Calculated properties

## a single Mn adatom on Ir(111) under 3% of biaxial compression
RPBE results
remark: not checked against measurements
hopping diffusion barrier E_hop along the lowest-barrier direction: 0.145 eV

## complex formation equilibrium [In(C2H8N2)2(H2O)2]³⁺ + C2H8N2 ⇄ [In(C2H8N2)3]³⁺ + 2 H2O in aqueous medium, ligand, in any protonation state: ethylenediamine
PBE0-D3(BJ)/SMD//B3LYP-D4 with 12 explicit outer waters results
remark: the same calculation in ωB97M-V/SMD missed its lab check; the method's mean absolute error on like measurements is 3.3 log units; a structure keeps a stray imaginary mode
base-10 logarithm of the binding constant K at 25 °C: 7.3

## orthorhombic HfAu3 [Pmmn], with the a axis shorter than b
RPBE results
cell length a: 4.8967 Å
lattice constant b: 6.1608 Å
c lattice constant: 4.9935 Å

## gaseous Ti(MeCp)H3, name: trihydrido(methylcyclopentadienyl)titanium
binary-encounter-Bethe (BEB) theory on Hartree-Fock orbitals with an ωB97M-V threshold results
remark: not checked against measurements
total ionization cross section at an incident electron energy of 10 eV: 0.103 Å²
total ionization cross section at an incident electron energy of 12 eV: 0.901 Å²
total ionization cross section at an incident electron energy of 15 eV: 2.73 Å²
total ionization cross section at an incident electron energy of 20 eV: 6.48 Å²
total ionization cross section at an incident electron energy of 30 eV: 12.0 Å²
total ionization cross section at an incident electron energy of 50 eV: 16.5 Å²

## a-Al2O3/(-201) β-Ga2O3 heterostructure, Al atom (bonded to 5 O at 1.77 to 1.91 Å; 1.7 Å from the defect's centre; 4.1 Å into the amorphous Al2O3 from the interface) at an O vacancy (charge +2; 2.6 Å into the amorphous Al2O3 from the interface) in a stack
HSE06 ΔSCF results
remark: atoms' shifts narrowly missed their lab check; one small model of the interface; the glass has partly ordered; includes a wider rearrangement of the stack; the frozen core made Al's shifts 12% off in test molecules
core-level shift (CLS) of Al 2p from its mean binding energy inside the pristine (defect-free) amorphous Al2O3: 0.91 eV

## a-In-Ga-O (cation ratio In:Ga = 3:1), O atom (neighbours In at 2.12 Å (which has 5 O), In at 2.15 Å (5 O), In at 2.21 Å (5 O), In at 2.58 Å (7 O)), defect-free, quenched sample 5, 1 eV broadening, energy scale calibrated to ZnO's measured peak
r2SCAN with a full core hole results
remark: such values missed their lab check; a learned potential made the glass
O K-edge absorption onset at a cross section of 0.25 Mb: 530.90 eV
centroid energy of the O K-edge absorption spectrum between 528 and 548 eV: 538.08 eV
energy position of peak 1 of 4 in the O K-edge X-ray absorption near-edge structure: 532.3 eV
energy of the 2nd of 4 peaks in the O K-edge XANES: 536.8 eV
E_peak (O K-edge absorption, peak 3 of 4): 540.5 eV
O K-edge XAS peak position (4th of 4 peaks): 544.0 eV

## monoclinic InGaZnO4 [P2/m], (Li_Zn + Li_Zn) complex, with its cations ordered, net spin 0 μB at charge 0 and 1 μB at charge -1, in a metastable form at charge -1
r²SCAN results
remark: less sure for a partly filled level; one charge would lose its carrier to a band
mass-weighted atomic displacement between the relaxed 0 and -1 charge states: 6.64 amu^½ Å
maximum atomic displacement between charge states 0 and -1: 1.11 Å

## HfO2(-111) (monoclinic, hydroxylated, terminal OH 2.3/nm², bridging OH 2.3/nm²), band of the rock of CH2 bonded to C and Si (mixed with the rock of CH3 bonded to C; rock of CH2 bonded to two C; the higher in wavenumber of 2 such; one mode per cell) at the reacting site after the step O-H* + Si(nPr)Cl3 → O-Si(nPr)Cl2* + HCl, 1.3 nm² cell
PBEsol results
remark: not checked against measurements; the product may have lower forms
IIR per cell (E ⊥ surface): 2.5 km/mol

## layered hexagonal GaN co-doped with 12.5 cat% Ca and 12.5 cat% Sn, held flat, stress-free, one quasi-random Ga36Ca6Sn6N48 cell
PBEsol results
remark: not checked against measurements
relative energy with respect to the wurtzite phase: 326.0 meV per formula unit

## AlCl3* → AlCl2* + Cl* on Co(0001)
harmonic transition-state theory on r2SCAN+rVV10//rev-vdW-DF2 results
remark: the same calculation in rev-vdW-DF2 missed its lab check on barriers; it probably has a faster way to split; an earlier saddle may be higher; a reactant or product has no intact minimum
log10 of the reverse rate constant in s⁻¹ at 300 °C, per site at unit coverages: 10.0

## anatase (TiO2), Cr_Ti, charge +2, spin 1, about Cs symmetry, nucleus: Cr with 6 O at 1.62 to 2.06 Å, part of the defect and with the most spin
PBEsol on HSE06 geometries results
remark: a lower, rearranged state exists; the ground state is unsure; not a gapped ground state in this method
Voronoi spin population of the atom: 0.949 electrons

## cubic HfN [Fm-3m], vacancy-mediated migration of Os, on Hf's site, paired with a vacancy of Hf
r²SCAN results
remark: this method missed its lab check
extrinsic diffusion activation energy (fixed vacancy concentration): 2.60 eV